[r²SCAN] HoRh3Si2 [P6/mmm]: distance between the nearest rhodium and silicon atoms = 2.41 Å, distance between the nearest holmium and silicon atoms = 3.16 Å
[r²SCAN] alpha-BaCaAlF7: distance between the nearest aluminum and fluorine atoms = 1.76 Å, distance between the nearest calcium and fluorine atoms = 2.22 Å, distance between the nearest barium and fluorine atoms = 2.56 Å
[r²SCAN+rVV10] Sr2OI2 [Ibam]: distance between the nearest strontium and oxygen atoms = 2.37 Å, distance between the nearest strontium and iodine atoms = 3.39 Å
[r²SCAN+rVV10] Cs2Pt3Se4 [Fmmm]: distance between the nearest platinum and selenium atoms = 2.47 Å, distance between the nearest cesium and selenium atoms = 3.75 Å
[r²SCAN] layered perovskite Sr2IrO4: distance between the nearest iridium and oxygen atoms = 1.98 Å, distance between the nearest strontium and oxygen atoms = 2.46 Å
[r²SCAN+rVV10] Ba2MnAs2 [Ibam]: distance between the nearest manganese and arsenic atoms = 2.59 Å, distance between the nearest barium and manganese atoms = 3.34 Å
[r²SCAN] Ba6ZnRu2O12 [C2/m]: distance between the nearest ruthenium and oxygen atoms = 1.90 Å, distance between the nearest zinc and oxygen atoms = 2.01 Å, distance between the nearest barium and oxygen atoms = 2.65 Å
[r²SCAN] Sr3Al2N4 [Pnna]: distance between the nearest aluminum and nitrogen atoms = 1.89 Å, distance between the nearest strontium and nitrogen atoms = 2.50 Å